DFT results

ordered Al$_{0.5}$In$_{0.5}$N in P$\bar{4}$m2 by PW91 (remark: doubtful: it includes the strain energy of another functional's geometry) -> energy of mixing from InN and AlN in the F-43m structure 61.75 meV/atom